compound  symmetry  case  functional  remark  result
α-cristobalite SiO2(101) surface with 4.9 single silanol groups/nm²  -  reaction O-SiH2(SiH3)* + NH3 → O-SiH2(NH2)* + SiH4 (co-reactant's ligand exchange; following O-H* + Si3H8 → O-SiH2(SiH3)* + SiH4; the grafted Si is bonded to one O of the surface), 1.63 nm² cell  HSE06-D3(BJ)//r²SCAN+rVV10 with a CCSD(T) cluster correction  not checked against measurements  adsorption energy E_ads of the reactant (negative = exothermic) -0.75 eV; ΔE_rxn (separated reactants → separated products) -0.66 eV; reaction energy from isolated reactants to adsorbed products (before desorption) -0.93 eV; energy cost of releasing the product molecule from the surface into the gas phase 0.27 eV
Si_Hf near the interface of amorphous SiO2 capped with orthorhombic Hf0.5Zr0.5O2(100)  -  0.1 Å into the amorphous SiO2 from interface 1, at a site bonded to 6 O  TASK  one site in one model; includes a wider rearrangement of the stack; not converged with the cell's size; the same calculation in HSE06 missed its lab check  ε(0/-2) − E_VBM (orthorhombic Hf0.5Zr0.5O2) 4.52 eV
reaction Mo((CH3)3CN)2Cl2* → Mo((CH3)3CN)Cl2* + (CH3)3CN* on Mo(110) precovered with 2.3 (CH3)3CN per nm²  -  1.75 nm² cell  harmonic transition-state theory on RPBE//rev-vdW-DF2  the barrier may be too high, as the path starts above the reactants' lowest state; may be too fast, as any rise to the separated fragments isn't counted  log10 of the reactive uptake coefficient at 300 °C, excluding site blocking by the layer -42.4
gas-phase dissociative ionization e⁻ + GeH3(OtBu) → GeH3 + OtBu⁺ (rearranged) + 2 e⁻  -  -  CCSD(T)//ωB97X-D3(BJ)  not checked against measurements  reaction threshold energy from thermochemistry at 0 K 9.76 eV
the aqueous conversion of [Mn(CH2N5)(OH)(H2O)4] (distorted octahedral, sextet, ligand bound by 1 ring N) to [Mn(CH2N5)(OH)(H2O)3] (trigonal bipyramidal, sextet, ligand bound by 1 ring N)  -  balanced by liquid water; ligand, in any protonation state: 5-aminotetrazolate  PBE0-D3(BJ)/SMD//B3LYP-D4 with no outer waters  not checked against measurements  standard Gibbs energy change (ΔG°, 25 °C) -12.7 kJ mol⁻¹
Si  Fd-3m  Bi_Si at a 60-degree perfect dislocation, Burgers vector 1/2⟨110⟩, line along ⟨110⟩, glide plane (111), core structure: glide set, with a 5/7 ring and its core atoms paired along the line, one defect per 15.4 Å of line  dielectric-dependent r²SCAN hybrid on r²SCAN geometries  the same calculation in r2SCAN missed its lab check  defect–dislocation interaction energy at defect charge q = +1, with attraction counted as positive 0.80 eV
bare (100) surface of MgO  -  ordered monolayer of the carboxylic acid C7H6O2 (R-COOH → RCOO* + H*, R = phenyl, H* on a surface anion)  BEEF-vdW on rev-vdW-DF2 geometries  this kind of calculation missed its lab check  coverage Γ of lowest E per molecule (tested at 3.25, 3.79 and 4.55) 3.79 molecules/nm²
Ru  P63/mmc  ordered Zn-for-Ru substitution (1 per 16 Ru sites), neutral Ru15Zn cell of symmetry P-6m2, in tension along [0001], other stresses relaxed  DFT-r2SCAN  run without spin, though a magnetic state lies lower at the highest stress  energy relative to the unstrained structure at 1% tensile strain 2.0 meV atom⁻¹; energy relative to the unstrained structure at 2.5% tensile strain 12.2 meV atom⁻¹; energy relative to the unstrained structure at 5% tensile strain 46.2 meV atom⁻¹; energy relative to the unstrained structure at 7.5% tensile strain 96.8 meV atom⁻¹; energy relative to the unstrained structure at 10% tensile strain 157.3 meV atom⁻¹; energy relative to the unstrained structure at 12.5% tensile strain 220.2 meV atom⁻¹
O_i in a-In-Ga-Zn-O (In:Ga:Zn = 2:1:3)  -  mean over sites  DD-PBE0 + transition-state theory with r²SCAN prefactors  a learned potential made the glass; not checked against measurements; it may sooner change its charge at most sites; a lower hop is often missed  log10 of the per-second rate at which the O–O bond moves to another pair of O by its lowest-barrier path, charge state 0, at 100 °C -7.4; log10 of the per-second rate at which the O–O bond moves to another pair of O by its lowest-barrier path, charge state 0, at 250 °C -1.5; log10 of the per-second rate at which the O–O bond moves to another pair of O by its lowest-barrier path, charge state 0, at 400 °C 1.8
amorphous indium zinc oxide with an atomic In:Zn ratio of 1:2  -  In atom (bonded to 4 O at 2.01 to 2.08 Å), defect-free, quenched sample 5  LAK on r²SCAN geometries  such values missed their lab check, which had only other elements; a learned potential made the glass  ¹¹⁵In C_Q 156 MHz
zinc blende GaSb  -  Sb vacancy complexed with the H interstitial (V_Sb–H_i), in its lowest form at each charge  DD-r²SCAN  not checked against measurements  defect relaxation volume for q = 0 -16.7 Å^3; minimum dE_f/dε over defect orientations for biaxial tensile strain in the (001) plane, charge state 0 18 meV/%; (dE_f/dε_∥)_max over orientations, (001) biaxial strain, tension positive, q = 0 162 meV/%; lowest slope of formation energy vs. tensile strain among defect orientations, uniaxial stress along [110], charge 0 -8 meV/%; dE_f/dε for uniaxial stress ∥ [110] (ε > 0 in tension, q = 0, max. over orientations) 145 meV/%
zinc-blende GeSi  F-43m  Co on Ge's site, ordered model, charge -1  r²SCAN + T-matrix  not checked against measurements; rough, as its electronic state depends on the k-points; the real, disordered material conducts heat much less well; rough, as its distortion may be an artifact of one k-point  lowest phonon resonance frequency (sharp or broad resonance) in the scattering phase shifts 2.0 THz
Al_In near the a-Al2O3/a-In3GaZn2O8 interface  -  0.7 Å into the amorphous In3GaZn2O8 from interface 1, at a site bonded to 5 O, Fermi level at the VBM of amorphous In3GaZn2O8, against fcc Al and tetragonal In  DFT-r2SCAN  one site in one model; not checked against measurements  formation energy (q = 0) -3.46 eV
SiMe3Cl adsorbed on AlN(0001), with OH on three in four of the top Al atoms and H2O on the rest  -  coverage 1.00 per nm², intact  rev-vdW-DF2//r²SCAN+rVV10  not checked against measurements; the slab has an unscreened polarization field; the surface is metastable, as it has a lower form  E_ad (negative values indicate attraction to the surface) -0.40 eV
amorphous Al2O3 with 7.2 F atoms/nm²  -  surface O atom (bonded to Al, and to C of the adsorbate; 2.0 Å below the adsorbate-free surface's top heavy atom) beside reacted CF2 (split into CF (on Al and O) and F (on Al)), coverage 0.90 per nm²  r²SCAN on r²SCAN+rVV10 geometries  one small patch, and a learned potential made the glass; the surface is metastable, as it has a lower form; other products may be lower  ground-state Bader charge of O -1.35 e; O Bader charge (core-hole state, incl. hole charge) -0.78 e
bare anatase TiO2(101)  -  reaction SiCl3* → SiCl2* + Cl* (further dissociation; following Si2Cl6 → SiCl3* + SiCl3*; the grafted Si is bonded to one O of the surface; SiCl3 = trichlorosilyl), 1.16 nm² cell  r²SCAN+rVV10  other bonds change too  Cl-Ti bond length of the newly formed bond in the product 2.26 Å; Si-O bond length of the newly formed bond in the product 1.64 Å